Simulation summary

Formula  Space group  Case  Theory  Result
LiRuO3  R32  double counting: following, kelvin: 600  PBEsol+DMFT at 600 K  magnetic-ion PDOS normalized to the total DOS at the poorer DMFT gap edge (0 when the gap is absent or determined by a wide band) 0.0 %
lithium strontium vanadate (LiSrVO₄)  I4̄  -  r2SCAN+rVV10  total magnetic moment per atom 0.00 μB/atom
β-lutetium borate  -  -  r2SCAN  high-frequency dielectric constant ε∞ (r2SCAN) 3.26
rhombohedral sodium niobate  R3c  -  r2SCAN  high-frequency dielectric constant ε∞ (r2SCAN) 4.67
O₄Te₃Th₄  I4/mmm  NSP calculation  r2SCAN  calculated Eg 0.00 eV
B₂Be₂HfNb  P6₃/mmc  -  r2SCAN  incompressibility 210 GPa
CsF₅H₄  Fdd2  -  r2SCAN  ΔE vs. competing phases 0 meV per atom
GaInK₂Te₄  I4̄  -  r2SCAN  total magnetic moment per atom 0.00 μB/atom
C₃N₂Ta₃Ti₂  I4/mmm  -  r2SCAN  mass per unit volume 11.08 g/cm³; ΔE vs. competing phases 44 meV per atom; atomisation energy per atom 7.71 eV atom⁻¹; N(EF) 0.36 per eV per atom
hollandite-type Mn₄NaO₈  -  -  r2SCAN+U  average volume per atom 10.7 Å³ per atom
LuO₆Ra₂Ta  Fm3̄m  -  r2SCAN  negative of the energy of reaction with solid silicon 0.61 eV per Si atom; relative mass increase Δm/m0 for the first Si uptake step 5.7 %
Ag2Y2MgTe5  R3m  -  HSE06  calculated Eg 1.62 eV